First-principles data

Q: What does r2SCAN+rVV10 give for O-adsorbed Nb(110) (θ = 9.8 O/nm², initially adsorbate-free surface) (periodic surface cell, 0.92 nm² in area) (remark: from a provisional projection)?
A: The mean O-Nb ICOHP for added O bonded to 3 Nb is -4.40 eV and the ICOBI bond index of the O–Nb bonds, averaged over added O with Nb coordination number 3 is 0.58.